Computed values

At the HSE06 level, AlGaZnGeN4 (space group Pc) shows a V/N of 11.1 Å^3/atom. At the PBEsol level, Ru2TiSc (space group Fm-3m) shows a V/N of 14.9 Å^3/atom.